Computed values

compound; symmetry; system; method; remark; result
InSb (space group F-43m) doped with 4.5×10²⁰ cm⁻³ Si occupying 3.12% of the In sublattice; -; periodically repeated neutral impurity, at the pure host's r2SCAN+rVV10 lattice constants, SOC not included; r²SCAN; not checked against measurements; calculated undoped band-gap energy E_g0 0.106 eV
Ti₄₈Al₁₂N₄₀ in the amorphous state; -; amorphized by a melt-quench cycle; LDA on PBEsol geometries; a learned potential made the glass; density of states at the Fermi level 0.52 states/(eV atom)
ordered Hf₀.₅Zr₀.₅O₂; Pc; La–Ti defect pair (La_{Zr}–Ti_{Hf}), polar orthorhombic phase, Hf and Zr in alternate (001) planes, charge -2, spin 1/2, about C1 symmetry, nucleus: Ti with 7 O at 1.92 to 2.48 Å, part of the defect and with the most spin; r²SCAN on HSE06 geometries; -; atomic spin population (Voronoi partitioning) 0.871 electrons
a bilayer of WSiGeN4 (N-Ge-N-W-N-Si-N from the bottom) on WSiGeN4 (N-Si-N-W-N-Ge-N from the bottom) in AbBcBbA BaAcAaB stacking; -; sites lettered from the bottom, anions in capitals; rev-vdW-DF2 with spin-orbit coupling; not checked against measurements; "valence band maximum at the Γ point with respect to the top-surface vacuum level -5.098 eV; VBM weight on layer 1 from the bottom 50 %; VBM weight on layer 2 from the bottom 50 %; CBM at K vs. vacuum (top surface) -3.587 eV; fraction of the CBM state localized on layer 1 from the bottom 50 %; fraction of the CBM state localized on layer 2 from the bottom 50 %"
gas-phase protolysis MoCp2Cl2 + HCl → MoCpCl3 + CpH; -; -; r²SCAN-D4//ωB97X-D3(BJ); the same calculation in ωB97M-V missed its lab check on transition metals' reaction enthalpies; enthalpy of reaction at 298 K 25.2 kJ/mol
amorphous oxide of In and Zn in the atomic ratio 1:2; -; "In atom (bonded to 6 O; 2.57 Å from the defect) at interstitial H (charge +1; as a hydroxyl; nearest metals Zn at 2.2 Å, Zn at 2.5 Å, In at 2.6 Å, In at 2.6 Å and In at 2.8 Å)"; r²SCAN; "not checked against measurements; a learned potential made the glass; without the cell's charged background, about 0.2 eV higher per unit of positive charge; with the core hole its sign may differ"; "In 1s binding energy shift in the initial-state approximation, relative to the In mean in the pristine film 0.00 eV; ΔE_B(In 1s, initial state) with respect to the same site in the defect-free cell 0.13 eV"
monoclinic zirconia; P2₁/c; Ta–H defect pair (Ta_{Zr}–Hᵢ), charge -1, spin 1/2, about C1 symmetry, nucleus: Zr with 7 O at 2.07 to 2.26 Å, 3.53 Å from the atom with the most spin; HSE; -; "atomic spin population (Voronoi partitioning) 0.008 electrons; N_s↑ − N_s↓ in the atom's PAW sphere 0.001 electrons; atomic d spin population ρ_d (PAW sphere) 0.006 electrons"
aluminum; Fm3̄m; random distribution of S on the Al sublattice, 12.0 defects per 100 lattice sites, static lattice, directionally averaged; LDA + Kubo-Greenwood on PBEsol geometries; "the lattice partly rebuilt itself on relaxing; a cell changed shape, which a film might not allow"; "residual electrical resistivity 48.9 μΩ-cm; concentration-normalised residual resistivity of the defects 4.1 μΩ cm per % of sites"
elementary step Al(acac)(CH₃)₂* → Al(CH₃)₂* + acac* on Co(0001); -; acac: acetylacetonate; optB88-vdW//rev-vdW-DF2; "the same calculation in rev-vdW-DF2 missed its lab check; a lower path, on which other bonds change too, may exist; only an estimate, as no saddle converged; further bonds break past the saddle"; "reaction barrier measured from the adsorbed reactant 1.44 eV; transition-state energy referenced to the vapour-phase reactant 0.16 eV"
clean monoclinic HfO₂(001) surface; -; "surface Hf atom (bonded to 4 O, and to O of the adsorbate; 0.8 Å below the adsorbate-free surface's top heavy atom) beside reacted iPrOH (split into C3H7O (on Hf) and H (on O)), coverage = 0.95/nm2"; r²SCAN+rVV10; "the surface is metastable, as it has a lower form; other products may be lower"; "shortest Hf–O bond length 1.93 Å; Hf-O bond length (max) 2.26 Å; surface–adsorbate Hf–O bond length 1.96 Å"
α-alumina; R3̄c; F–Ge defect pair (F_{O}–Ge_{Al}), charge -1, spin 1/2, about C1 symmetry, nucleus: F with 3 Al at 1.80 to 2.02 Å, part of the defect, 2.24 Å from the atom with the most spin; HSE; "this charge is never the stable one; in a test radical the isotropic part was over 25% off the all-electron value"; "principal fluorine-19 hyperfine coupling closest to zero -50.9 MHz; middle-magnitude ¹⁹F HFC tensor principal component -112 MHz; principal value of A(¹⁹F) with the largest magnitude -133 MHz; core spin-polarization component of the ¹⁹F isotropic HFCC -8.00 MHz"
a-InGaZnO (In:Ga:Zn = 5:1:3); -; "In atom (bonded to 6 O; 2.60 Å from the defect) at an O vacancy holding two H (charge +2; as one H on metal and a hydroxyl; the missing O was bonded to 2 In and 2 Zn; nearest metals In at 1.9 Å, Zn at 2.1 Å, Zn at 2.2 Å, In at 2.6 Å and Zn at 3.7 Å)"; r²SCAN; "not checked against measurements; a learned potential made the glass; without the cell's charged background, about 0.2 eV higher per unit of positive charge; with the core hole its sign may differ"; "In 1s binding energy shift in the initial-state approximation, relative to the In mean in the pristine film 0.05 eV; ΔE_B(In 1s, initial state) with respect to the same site in the defect-free cell 0.26 eV"
amorphous SiO₂ with 4.1 F/nm²; -; "etch step (*O)2SiF2 + Cl(g) → (*O)SiClF2 + *O• (Cl• breaking the Si-O back bond, from the Si side; once the site has reacted with 1 HF), four-coordinate silicon site, initial bond distances 1.56 and 1.57 Å to fluorine, 1.60 and 1.60 Å to oxygen, 1.45 nm² cell"; RPBE//r²SCAN+rVV10; "r2SCAN+rVV10 missed its lab check on barriers; one patch of a glass that a learned potential made; one site of one small amorphous model; semilocal DFT tends to lower or remove radicals' barriers; the surface is metastable, as it has a lower form"; activation barrier relative to the adsorbed state 1.20 eV
dangling bond of O3≡Si• type near the Si(001)/SiO₂ interface; -; 3.1 Å into the amorphous SiO2 from interface 1, total charge 0, reaction: Si• + HCl → Si-Cl + H; RPBE + transition-state theory with a kT/h prefactor; "one path at one site in one model; not checked against measurements"; "decadic logarithm of the forward rate constant in 1/s, corrected for zero-point energy, at 125 °C 9.3; decadic logarithm of the forward rate constant in 1/s, corrected for zero-point energy, at 400 °C 11.0; log10 of the ZPE-corrected reverse rate constant in s⁻¹ at 125 °C 5.7; log10 of the ZPE-corrected reverse rate constant in s⁻¹ at 400 °C 8.8"
InGaZnO4; -; recoiling O atom, layered, Ga/Zn-ordered structure, axes b < a < c, bonded to 1 Ga and 3 In, 182-atom cell at 0 K, kicked about 3° off [001], 56° from pointing at a bonded neighbour, on a line that passes 1.7 Å from the O atom 4.5 Å ahead, one trajectory after a recoil of 15.7 eV; r²SCAN molecular dynamics; -; final PKA displacement 5.4 Å
gas-phase dissociation Y(NH2)(OiPr)2⁺ → Y(OiPr)2 + NH2⁺; -; -; ωB97M-V//ωB97X-D3(BJ); not checked against measurements; dissociation energy at 0 K 7.27 eV
substitutional Rh at a site 3.8 Å below the Ir(100) surface; -; -; RPBE on rescaled rev-vdW-DF2 geometries; "the same calculation in rev-vdW-DF2 missed its lab check on pure metals; the real surface reconstructs, unlike this one"; substitution energy of Rh for Ir relative to bulk Rh and bulk Ir -0.09 eV
adsorbed Nb monomer at a type-B step (triangular microfacet) on Pt(111); -; -; transition-state theory on PBEsol; "the same calculation in r2SCAN+rVV10 missed its lab check on barriers; the adatom is metastable, as it's lower once it enters or rearranges the surface"; "hopping rate per path along the step edge, at its foot, at 25 °C 13 s⁻¹; hopping rate per path along the step edge, at its foot, at 100 °C 2400 s⁻¹; hopping rate per path along the step edge, at its foot, at 250 °C 900000 s⁻¹; hopping rate per path along the step edge, at its foot, at 400 °C 2.4e+07 s⁻¹"
near-interface C dangling bond (C_3 back-bonds) at SiO₂/diamond(111); -; 0.7 Å into the diamond from interface 1, total charge +1, reaction: C-H + H on an anion → bare C + H2; HSE06 + transition-state theory with a kT/h prefactor; "one path at one site in one model; not checked against measurements"; "decadic logarithm of the forward rate constant in 1/s, corrected for zero-point energy, at 125 °C -26.3; decadic logarithm of the forward rate constant in 1/s, corrected for zero-point energy, at 400 °C -10.1; log10 of the ZPE-corrected reverse rate constant in s⁻¹ at 125 °C 8.5; log10 of the ZPE-corrected reverse rate constant in s⁻¹ at 400 °C 10.6"
amorphous-phase HfOF₂; -; reaction Hf(acac)2* + 2 F* → Hf vacancy + HfF2(acac)2(g) at a top Hf atom (originally bonded to 6 F), 1.39 nm² supercell; ωB97M-V//r²SCAN+rVV10; "not checked against measurements; a state may be metastable; one site of one small amorphous model"; energy to desorb the etch product 3.55 eV
Mo(PF₃)₆* → Mo(PF₃)₅* + PF₃* on tetragonal MoSi₂(112) (Si-terminated) with 3.6 CH₃/nm² preadsorbed; -; supercell area of 1.65 nm²; harmonic transition-state theory on RPBE//rev-vdW-DF2; "the barrier may be too high, as the path starts above the reactants' lowest state; only an estimate, as no saddle converged; may be too fast, as any rise to the separated fragments isn't counted"; log₁₀ of the reaction probability per gas-surface collision at 300 °C, without blocking by the layer -25.3
near-interfacial Ti atom occupying one Si site in a stack of SiO₂ on the polar planes of 4H-SiC; -; 1.3 Å into the amorphous SiO2 from interface 2, the C face, (000-1), of 4H-SiC against SiO2, at a site bonded to 1 C + 3 O, Fermi level at the VBM of 4H-SiC, against hcp Ti and Si; HSE; "one site in one model; a hybrid's energy for a metal is a doubtful reference; not checked against measurements"; "E^f (q = 0) 0.44 eV; E^f (q = -1) 3.95 eV"
an extra Ru atom in amorphous GeO2; -; charge -1, Fermi level at mid-gap, mean over cells' lowest sites; PBEsol on r²SCAN geometries; "not checked against measurements; a learned potential made the glass"; "formation energy in the Ru-rich limit (bulk Ru reference) 4.05 eV; solution energy referenced to the isolated Ru atom -3.72 eV"
ordered Mg₀.₁₂₅Zn₀.₈₇₅Se; F4̄3m; substitutional Rh on the Mg site, ordered phase of the alloy; r²SCAN with HSE06 band edges; such peaks were too low in GaN; peak photon energy emitted if electron capture by the +1 charge state is radiative 1.66 eV
amorphous Ga-Zn oxide (Ga:Zn = 1:2); -; "Zn atom (neighbours O at 1.93, 2.06, 2.09 and 2.14 Å; nearest metal Zn at 2.76 Å; 2.09 Å from the defect) at an O vacancy holding one H (charge 0; as H on metal; the missing O was bonded to 2 Ga and 1 Zn; nearest metals Ga at 1.7 Å, Ga at 2.0 Å, Zn at 2.1 Å, Zn at 2.5 Å and Zn at 3.4 Å)"; LAK on r²SCAN geometries; "a learned potential made the glass; this form is never the stable one in HSE06"; "N_s↑ − N_s↓ in the atom's PAW sphere 0.022 electrons; n_p↑ − n_p↓ within the atomic PAW sphere 0.032 electrons; spin-up minus spin-down d occupation in the atom's PAW sphere 0.016 electrons"
InGaZnO4 (R3m) with Sb on 25% of the Ga sites (3.1×10²¹ cm⁻³); -; crystal with Ga and Zn in separate layers, periodic array of neutral dopants, at the undoped r2SCAN lattice, site symmetry m, no spin-orbit coupling; LAK on r²SCAN geometries; not checked against measurements; calculated undoped band-gap energy E_g0 1.981 eV
AlCl₃* dissociation to AlCl₂* + Cl* at the (100) surface of rhodium; -; -; optB88-vdW//rev-vdW-DF2; "the same calculation in rev-vdW-DF2 missed its lab check; it probably has a faster way to split"; "reaction barrier measured from the adsorbed reactant 0.10 eV; transition-state energy referenced to the vapour-phase reactant -2.30 eV"
gas-phase reaction SiH3Ph → SiH3 + Ph; -; -; a collision-limit estimate on ωB97M-V//PBE0-D3(BJ); not checked against measurements; "log10 of the upper limit to the high-pressure-limit rate constant (s⁻¹) at 200 °C -27.2; log10 of the upper limit to the high-pressure-limit rate constant (s⁻¹) at 300 °C -19.3; log10 of the upper limit to the high-pressure-limit rate constant (s⁻¹) at 400 °C -13.7"
amorphous oxide of In and Zn in the atomic ratio 1:5; -; Zn atom (bonded to 4 O at 1.94 to 2.02 Å) (the lower in coupling of 2 such), defect-free, melt-quenched sample 4; r²SCAN; "such values missed their lab check; a learned potential made the glass"; "⁶⁷Zn quadrupole coupling C_Q (eQV_zz/h) -13.0 MHz; asymmetry parameter η of the electric field gradient tensor 0.67"
water-induced Si–O bond scission in aqueous Si(OSiH₃)(OH)₂-OSiH₃ (a molecular model of SiO₂); -; 6 additional explicit water molecules, pure water, associative pathway, not the lowest one found; r²SCAN-D4/SMD//B3LYP-D4; this method missed its lab check; activation free energy at 25 °C (largest rise from the reactants or any earlier minimum) 64.8 kJ/mol
gas-phase dissociative ionization e⁻ + CrCpF → CrCp + F⁺ + 2 e⁻; -; -; CCSD(T)//ωB97X-D3(BJ); not checked against measurements; thermodynamic threshold (T = 0 K) 23.16 eV
interstitial C defect in the near-interface region of an Al₂O₃/4H-SiC(0001) stack; -; 1.1 Å into the amorphous Al2O3 from interface 1, the Si face, (0001), of 4H-SiC against Al2O3, bonded to 1 Al + 2 O at charge +2, bonded to 3 Al + 1 O at charge -2, Fermi level at the VBM of 4H-SiC, against graphite; HISS; "one site in one model; not checked against measurements"; E^f (q = +2) 0.77 eV